DFT results

Crystal & Space group & System & Theory & Surface energy [J/m^2] \\
\hline
Sr2CuO2Br & R-3m & (10-17) surface & r2SCAN+rVV10 & 0.7 \\